Simulation summary

Tl3PoF (space group Pm-3m) by PET-MAD-S 1.6 (machine-learned potential) => longitudinal speed of sound in a polycrystal 2.155 km/s, transverse speed of sound in a polycrystal 1.090 km/s, elastic Debye temperature 116.1 K
orthorhombic CoNi6Cu5 (space group Immm) by PET-OMat-S (machine-learned potential) => formation energy 0.05 eV per atom
cubic TiIr5 (space group F-43m) by hybrid DFT (HSE06) => density of states within about 0.2 eV of the Fermi level 0.804 states/eV per atom
rhombohedral Ge2S3H2 (space group R-3), (0001)-plane biaxial strain: +1.5% by rev-vdW-DF2 (remark: doubtful: two programs disagree under rev-vdW-DF2) => hole mass (harmonic mean over directions) 6.463 m_e
rhombohedral LaTlSeTe (space group R3m) by BLYP => hole mass (harmonic mean over directions) 0.416 m_e, shear modulus (Hill average) 13.69 GPa, Young's modulus (Hill average) 34.26 GPa, elastic constant C11 49.18 GPa, elastic constant C12 15.06 GPa
tetragonal Hf2FePtSb2 (space group I-42d), +2.4% biaxial strain in (001), no Poisson relaxation by DFT (r2SCAN) (remark: doubtful: two programs disagree under PBEsol) => energy relative to the unstrained cell 23.93 meV/atom
trigonal CdTe (space group P-3m1) by HSE06+D3(BJ) => theoretical band gap 1.61 eV; vs expt.: CdTe (phase not stated): band gap 1.5 eV (rounded value)
orthorhombic In2AlAs3 (space group Cmcm) by MACE-MPA-0 (machine-learned potential) => lowest optical phonon at the zone centre (negative if imaginary) -56.37 cm⁻¹
orthorhombic CsAgO2 (space group Cmcm) by TPSS (remark: doubtful: it includes the strain energy of another functional's geometry) => formation energy -0.68 eV per atom
La3NbO7 (space group Pnma) by HSEsol => theoretical smallest direct gap 4.542 eV
monoclinic Sr4AsBr5 (space group C2/m) by DFT (r2SCAN) => bulk modulus 18 GPa
Na2LiCa6N3S3 (space group C2/m) by hybrid DFT (HSE06) => theoretical band gap 2.05 eV
MoWS4 (space group P-6m2) by rev-vdW-DF2 => onset of strong absorption (10 per μm) 1.974 eV, reflectance at 589 nm 42.24 %, refractive index at 589 nm 4.649, extinction coefficient at 589 nm 0.537, refractive index at 193 nm 1.646, extinction coefficient at 193 nm 2.449
triclinic C6H6Ga2F2O4 (space group P-1) by SevenNet-0+D3(BJ) (machine-learned potential) => formation energy -0.81 eV per atom
LuSbO4 (space group P2/c) by DFT (r2SCAN) (remark: doubtful) => hole mass (harmonic mean over directions) 2.764 m_e
PtCu (space group C2), -2.4% biaxial strain in the (100) plane by PET-OMat-S (machine-learned potential) => volume 13.5 Å³ per atom
trigonal Sr6Pt2Au (space group P-31m) by DFT (r2SCAN) => formation energy -0.67 eV per atom
tetragonal PbGe9 (space group I-4m2), (100)-plane biaxial strain: -0.5% by optPBE-vdW => density of states within about 0.2 eV of the Fermi level 0.075 states/eV per atom
hexagonal InBi (space group P-6m2), uniaxially strained by +1% along [0001] by DFT (LDA) => mean Fermi velocity 9.303 10⁵ m/s
Cd4Bi2O (space group I4/mmm) by SevenNet-0 (machine-learned potential) (remark: doubtful: it relaxed to a cell whose proportions differ from the given one's by over 8%) => lowest optical phonon at the zone centre (negative if imaginary) -61.32 cm⁻¹
tetragonal La2NiSnO6 (space group P4/mmm), at p = 3 GPa by LAK => largest spin moment on one atom 1.701 μB
monoclinic C7H4Cl2O (space group P21), +3% biaxial strain in (001), no Poisson relaxation by HISS (remark: doubtful) => hole mass (harmonic mean over directions) 3.285 m_e
cubic SrCaY4O8 (space group F-43m), (001)-plane biaxial strain: -1.6% by PET-MAD-S 1.6 (machine-learned potential) => energy relative to the unstrained cell 3.648 meV/atom, mean in-plane stress, positive in tension -2.227 GPa
tetragonal Cu2LaYS4 (space group I-4m2) by DFT (PBEsol) => volume 19.8 Å³ per atom